DFT results

| compound | symmetry | system | theory | remark | result | observed |
|---|---|---|---|---|---|---|
| WMo$_{2}$Si$_{6}$ | C222 | neutral V$_{\mathrm{W}}$, supercell size: 36 atoms, reference: pure elements | PET-OMat-S (machine-learned potential) | - | defect formation energy 2.45 eV | - |
| Sn3ZnO4 | Pmm2 | sheet, 2 layers | LDA | doubtful | ionization potential 4.77 eV | - |
| zinc blende ZnTe | - | (110)-oriented surface, 6.6 Å slab | r2SCAN+D4 | - | E$_{vac}$ − E$_{CBM}$ 3.57 eV | ZnTe (zincblende, F-43m): electron affinity = 3.53 eV (300 K) |
| WRh$_{3}$ | P6$_{3}$/mmc | neutral V$_{\mathrm{W}}$, +1% biaxial (0001) strain, 24-atom supercell, Rh-rich conditions | AM05 | doubtful: it includes the strain energy of another functional's geometry | defect formation energy 2.49 eV | - |
| NaCl-type ThN | - | Cl$_{\mathrm{N}}$, 1 in every 16 substituted | MACE-MPA-0 (machine-learned potential) | - | substitution energy 1.66 eV | - |
| alpha-V$_{2}$O$_{5}$ | - | free-standing 2D crystal, number of layers: 2 | MACE-MPA-0+D3(BJ) (machine-learned potential) | - | cleaving energy 0.43 J/m^2 | - |
| PdNi$_{5}$ | C2/m | (100)-oriented surface, 3.8 Å slab | PBEsol | - | WF 4.55 eV | - |
| chalcopyrite CuGaSe2 | I-42d | (110) surface, 3.9 Å film | LDA | - | ionization potential 5.77 eV | - |
| CsCl-type YIn | - | - | SevenNet-l3i5 (machine-learned potential) | - | G$_{H}$ 8.27 GPa; Hill-averaged Young's modulus 23.68 GPa; elastic stiffness coefficient c$_{11}$ 59.20 GPa; elastic stiffness coefficient c$_{12}$ 56.65 GPa; elastic stiffness coefficient c$_{44}$ 21.86 GPa; ν$_{VRH}$ 0.431 | - |
| BiSbSTe$_{2}$ | R3m | free-standing 2D crystal, number of layers: 2 | LDA (VWN) | - | theoretical energy band gap 0.41 eV | - |
| α-cristobalite SiO$_{2}$ | - | (100)-oriented surface, 4.9 Å slab | non-SCC DFTB (tight binding) | - | surface energy γ 0.88 J/m^2 | SiO2 (amorphous): mean surface energy = 0.27 J/m² (surface enthalpy) |
| rock salt ZnO | Fm$\bar{3}$m | (110)-oriented surface, 15.1 Å slab | PET-OMAD-S (machine-learned potential) | - | surface energy γ 1.56 J/m^2 | - |
| LiPF$_{6}$ | R$\bar{3}$ | As$_{\mathrm{P}}$, 1 in every 4 substituted | r2SCAN | - | theoretical maximum gap around the Fermi energy 6.840 eV; theoretical E$_{LUMO}$ − E$_{HOMO}$ 6.840 eV | - |
| Ga$_{2}$AsN | P$\bar{4}$m2 | - | PBE+D3(BJ) | - | theoretical E$_{LUMO}$ − E$_{HOMO}$ 0.000 eV | - |
| Zn2GeP2Cl2 | C2 | sheet, 2 layers | PBE+D3(BJ) | doubtful | ionization potential 4.05 eV | - |
| rock-salt KCl | Fm-3m | (001) surface, 18.7 Å film | PBE+D3(BJ) | doubtful: it includes the strain energy of another functional's geometry | surface energy γ 0.23 J/m^2 | surface energy = 0.11 J/m² ((001) face, extrapolated to 0 K, cleavage or contact angle) |
| AlNi | C2/m | - | vdW-DF-C09 | doubtful: it includes the strain energy of another functional's geometry | alloy formation energy referenced to the Fm$\bar{3}$m phases of aluminum and nickel -456.6 meV/atom | - |
| AlBP2 | Pm | - | r2SCAN | - | theoretical maximum gap around the Fermi energy 0.934 eV; theoretical E$_{LUMO}$ − E$_{HOMO}$ 0.934 eV | - |
| BiSbTe3 | C2/m | sheet, 2 layers | PBE+D3(BJ) | - | ionization potential 4.80 eV | - |
| Hf$_{2}$CN | R$\bar{3}$m | - | PBE | - | near-Fermi-level density of states (DOS, window half-width ≈ 0.4 eV) 0.213 states/eV per atom | - |
| In$_{5}$Sc$_{3}$N$_{8}$ | Cmm2 | - | PBEsol | - | cell parameter a 6.996 angstrom; length of lattice vector b 7.000 angstrom; lattice parameter c 9.803 angstrom | - |
| HfZr$_{3}$O$_{8}$ | I$\bar{4}$2m | neutral V$_{\mathrm{O}}$ (next to 1 Hf and 1 Zr), calculated in a cell of 24 atoms | HSE06@PBE | - | theoretical maximum gap around the Fermi energy 3.380 eV; theoretical E$_{LUMO}$ − E$_{HOMO}$ 1.800 eV | - |
| InCu$_{3}$O$_{2}$ | R$\bar{3}$m | (0001)-oriented surface, 9.7 Å slab | BLYP | - | theoretical energy band gap 0.00 eV | - |
| BiSbSe$_{2}$Te | - | free-standing 2D crystal | WC | - | E$_{vac}$ − E$_{CBM}$ 4.98 eV | - |